{"formula": "cubic perovskite CsCdF₃", "xc": "DFT (r2SCAN)", "Vzz(Cs) [×10²¹ V/m²]": 0.00, "Vzz(Cd) [×10²¹ V/m²]": 0.00, "Vzz(F) [×10²¹ V/m²]": 8.76, "(Vxx − Vyy)/Vzz at the F site": 0.00}
{"formula": "orthorhombic Sr₂SnGe₂", "sg": "Cmmm", "xc": "DFT (r2SCAN)", "Vzz(Ge) [×10²¹ V/m²]": -8.91, "(Vxx − Vyy)/Vzz at the Ge site": 0.28, "magnitude of CQ(Ge) [MHz]": 42.2, "highest nuclear quadrupole resonance frequency of germanium [MHz]": 6.99}